DFT results

Compound	Space group	Functional	Width of hyperbolic range [eV]	Mean interband ε2 from 800 to 2500 nm
ZnAgSc	P6_3/mmc	r²SCAN	0.00	41